ωB97M-V//ωB97X-D3(BJ) run on the gas-phase dissociative ionization e⁻ + ZnEt(OSiMe3) → ZnEt⁺ + OSiMe3 + 2 e⁻ (remark: not checked against measurements) finished: thermodynamic threshold energy at 0 K = 11.52 eV
B2GP-PLYP-D3(BJ)//ωB97X-D3(BJ) run on electron-attachment-induced fragmentation of vapor-phase TiFCl3 into TiFCl2⁻ and neutral Cl (remark: not checked against measurements) finished: thermodynamic threshold energy at 0 K = 2.26 eV
B2GP-PLYP-D3(BJ)//ωB97X-D3(BJ) run on gas-phase dissociative ionization e⁻ + Se(iPr) → Se + iPr⁺ + 2 e⁻ (remark: not checked against measurements) finished: thermodynamic threshold energy at 0 K = 9.83 eV
r2SCAN-D4//ωB97X-D3(BJ) run on gas-phase dissociative ionization e⁻ + ZrCp(NMe2)3 → Zr(NMe2)3 + Cp⁺ + 2 e⁻ (remark: not checked against measurements) finished: thermodynamic threshold energy at 0 K = 12.07 eV